## In1 Mg4 Pt4 Zn3 (space group P-43m, no. 215)
DFT-HSE06 results
remark: doubtful
density of states within about 0.4 eV of the Fermi level: 0.341 states/eV per atom
energy of mixing from MgPtIn and MgPtZn in the F-43m structure: 19.95 meV/atom